{"formula": "Fe2Pd3Ni", "sg": "C2/m", "case": "(100) facet, slab thickness = 7.9 Å", "xc": "r2SCAN", "γ_surf [J/m2]": 1.9}
{"formula": "RuPt", "sg": "P4/mmm", "case": "(110) facet, slab thickness = 11.4 Å", "xc": "vdW-DF3-opt1", "γ_surf [J/m2]": 2.8}
{"formula": "V4Rh4Co", "sg": "I4/mmm", "case": "(001) surface, 7.3 Å film", "xc": "r2SCAN+rVV10", "γ_surf [J/m2]": 3.2}
{"formula": "Pd2Au2Al", "sg": "I4/mmm", "case": "(001) facet, slab thickness = 9.0 Å", "xc": "HISS", "remark": "doubtful: it includes the strain energy of another functional's geometry", "γ_surf [J/m2]": 1.0}
{"formula": "Fe2Co2Al", "sg": "R-3m", "case": "(0001) facet, slab thickness = 12.3 Å", "xc": "r2SCAN", "γ_surf [J/m2]": 2.7}
{"formula": "monoclinic AlNbO4", "case": "(110) facet, slab thickness = 7.2 Å", "xc": "PBEsol", "γ_surf [J/m2]": 0.8}
{"formula": "BaCuSF", "sg": "P4/nmm", "case": "(100) surface, 12.1 Å film", "xc": "PBEsol", "γ_surf [J/m2]": 0.5}
{"formula": "MgLaYAg", "sg": "P4mm", "case": "(110) facet, slab thickness = 5.3 Å", "xc": "r2SCAN", "γ_surf [J/m2]": 0.9}
{"formula": "Ru5Pt", "sg": "P-6m2", "case": "(11-20) facet, slab thickness = 6.8 Å", "xc": "PBEsol", "γ_surf [J/m2]": 3.5}
{"formula": "LaRh6In5", "sg": "Cmmm", "case": "(010) facet, slab thickness = 6.8 Å", "xc": "r2SCAN", "γ_surf [J/m2]": 1.4}
{"formula": "NbCoP", "sg": "Pnma", "case": "(010) facet, slab thickness = 5.4 Å", "xc": "vdW-DF-cx", "remark": "doubtful: it includes the strain energy of another functional's geometry", "γ_surf [J/m2]": 3.1}
{"formula": "V3Mo8", "sg": "C2/m", "case": "(100) surface, 9.4 Å film", "xc": "r2SCAN+SOC", "γ_surf [J/m2]": 3.3}